Simulation summary

DFT-r2SCAN predicts that Ra2MgCaSe4 in P2/m (on the lattice of Ba2MgCaSe4) has a lowest q = 0 optical phonon frequency ν_opt (minus sign if imaginary) of 45.03 cm^-1, a mean electronic dielectric constant ε∞ of 5.409 and a polarization-averaged long-wavelength refractive index of 2.326. DFT-r2SCAN predicts that In₄BNP₄ in R3m, #160 (fixed Ga₄BNP₄ cell) has a lowest q = 0 optical phonon frequency ν_opt (minus sign if imaginary) of -54.64 cm^-1. DFT-PBEsol predicts that MgCN₂ in P6₃/mmc, #194 has a lowest q = 0 optical phonon frequency ν_opt (minus sign if imaginary) of 30.33 cm^-1. r2SCAN+D4 predicts that CsNaMg₂As₂ in P4mm, #99 has a lowest q = 0 optical phonon frequency ν_opt (minus sign if imaginary) of 59.61 cm^-1, a mean electronic dielectric constant ε∞ of 6.208 and a polarization-averaged long-wavelength refractive index of 2.492.